non-crystalline Al3O3N, one Ne atom, solute at rest in its lowest-energy site in one amorphous cell, centred 2.2 Å from the nearest atom of the solute-free host, minimum solute–host separation r(Ne–O) = 2.36 Å by r²SCAN+rVV10 (remark: a learned potential made the glass) => QTAIM charge of Ne -0.06 e, max. glass-atom displacement 0.22 Å, glass-network distortion energy ΔE_dist 0.14 eV